DFT results

NaCl in Fm-3m, [111] tensile deformation with full transverse and shear relaxation / r²SCAN / bond distance r_Na–Cl (bond with the largest elongation, ε_tensile = 0%): 2.799 Å / bond distance r_Na–Cl (bond with the largest elongation, ε_tensile = 1%): 2.803 Å / bond distance r_Na–Cl (bond with the largest elongation, ε_tensile = 2.5%): 2.810 Å / bond distance r_Na–Cl (bond with the largest elongation, ε_tensile = 5%): 2.823 Å / bond distance r_Na–Cl (bond with the largest elongation, ε_tensile = 7.5%): 2.839 Å / bond distance r_Na–Cl (bond with the largest elongation, ε_tensile = 10%): 2.856 Å